Computed values

Within DFT (r2SCAN), Rh on the Ga site in wurtzite gallium(III) nitride (space group P6_3mc) (charge state +2) is found to have a Rh–N interatomic distance (3 closest N neighbours) of 1.93 Å, a Rh–N stretching force constant for the 3 nearest N neighbors of 10.7 eV/Å², a distance between Rh and its 4th closest N neighbour of 1.96 Å and a bond-stretching force constant k between Rh and its 4th closest N atom of 9.6 eV/Å².